formula; symmetry; system; functional; remark; result
Sc₂Bi₂As₃I₃; #12; 2D slab, 2L; PBE+D3(BJ); -; D(E) averaged from about 0.2 eV below to about 0.2 eV above EF 0.161 states/eV per atom
LaHg₂; #191; -; LDA; -; "D(E) averaged from about 0.2 eV below to about 0.2 eV above EF 0.658 states/eV per atom; Fermi velocity averaged over the Fermi surface 5.838 10⁵ m/s"
CoPt₃Ni₂(110) slab; #123; film thickness 7.5 Å; LDA; -; "D(E) averaged from about 0.2 eV below to about 0.2 eV above EF 1.461 states/eV per atom; spin polarisation in the vicinity of the Fermi level -47.33 %; maximum atom-resolved spin moment 1.914 μB"
Fe₂S₃; #167; -; GGA-PBE; doubtful; D(E) averaged from about 0.2 eV below to about 0.2 eV above EF 0.418 states/eV per atom
NiTe; -; (10-10)-oriented slab, ~10 Å thick, outermost Te replaced by S; GGA-PBEsol; -; D(E) averaged from about 0.2 eV below to about 0.2 eV above EF 0.658 states/eV per atom
TiSnSe₄; #12; 2D slab, 2L; vdW-DF-cx; -; D(E) averaged from about 0.2 eV below to about 0.2 eV above EF 0.223 states/eV per atom
IrAgTe₄(010) slab; #14; film thickness 13.2 Å; LDA; -; D(E) averaged from about 0.2 eV below to about 0.2 eV above EF 0.340 states/eV per atom
YNiSi₃(100) slab; #65; film thickness 5.8 Å; r²SCAN; -; D(E) averaged from about 0.2 eV below to about 0.2 eV above EF 0.404 states/eV per atom
VMoPt4; C2/m; -; LDA; -; D(E) averaged from about 0.2 eV below to about 0.2 eV above EF 0.653 states/eV per atom
TlBi2; P6/mmm; -; r²SCAN; -; "D(E) averaged from about 0.2 eV below to about 0.2 eV above EF 0.474 states/eV per atom; Fermi velocity averaged over the Fermi surface 10.46 10⁵ m/s"
ordered Sn₀.₇₅Si₀.₂₅(110) slab; #122; film thickness 5.6 Å; LDA; -; D(E) averaged from about 0.2 eV below to about 0.2 eV above EF 0.498 states/eV per atom
CaBi₂(001) slab; #63; film thickness 6.8 Å; GGA-PBEsol; -; D(E) averaged from about 0.2 eV below to about 0.2 eV above EF 0.954 states/eV per atom
CsCl-type FeRh(110) slab; -; film thickness 8.4 Å; RPBE; -; "D(E) averaged from about 0.2 eV below to about 0.2 eV above EF 0.751 states/eV per atom; spin polarisation in the vicinity of the Fermi level -61.75 %; maximum atom-resolved spin moment 3.242 μB"
HfWNi₄; -; (100)-oriented slab, film thickness ca. 8 Å, Miller indices {001} in the underlying tetragonal lattice, Pt substitution at the outermost Ni positions; GGA-PBEsol; -; D(E) averaged from about 0.2 eV below to about 0.2 eV above EF 0.881 states/eV per atom
C54 TiSi₂(001) slab; -; film thickness 8.5 Å; GGA-PBE; -; D(E) averaged from about 0.2 eV below to about 0.2 eV above EF 0.741 states/eV per atom
CuZn(11-20) slab; #166; film thickness 3.9 Å; GGA-PBEsol; -; D(E) averaged from about 0.2 eV below to about 0.2 eV above EF 0.447 states/eV per atom
Th2Al; -; (101) film, about 9 Å thick, with Ga for the outermost Al; r²SCAN; -; D(E) averaged from about 0.2 eV below to about 0.2 eV above EF 1.067 states/eV per atom
WGeSi; I4mm; (100) surface, 4.9 Å film; LDA; -; D(E) averaged from about 0.2 eV below to about 0.2 eV above EF 0.487 states/eV per atom
Tl; -; (0001) film, about 14 Å thick, with In for the outermost Tl; SCAN; -; D(E) averaged from about 0.2 eV below to about 0.2 eV above EF 0.519 states/eV per atom
Au; Im-3m; (110) surface, 4.6 Å film; r²SCAN; -; D(E) averaged from about 0.2 eV below to about 0.2 eV above EF 0.296 states/eV per atom
Ni₃Ga₂Sn₂(001) slab; #12; film thickness 4.9 Å; LDA; -; D(E) averaged from about 0.2 eV below to about 0.2 eV above EF 0.664 states/eV per atom
Pd7Ga3; C2/m; (010) surface, 4.1 Å film; GGA-PBE; -; D(E) averaged from about 0.2 eV below to about 0.2 eV above EF 0.471 states/eV per atom
LuAl₃(0001) slab; #194; film thickness 9.2 Å; r²SCAN; -; D(E) averaged from about 0.2 eV below to about 0.2 eV above EF 0.610 states/eV per atom
rock salt TaC(110) slab; #225; film thickness 4.7 Å; GGA-PBEsol; -; D(E) averaged from about 0.2 eV below to about 0.2 eV above EF 0.677 states/eV per atom